According to r²SCAN, CsY2Hf3N6 (space group P-3m1) has an incompressibility of 158 GPa.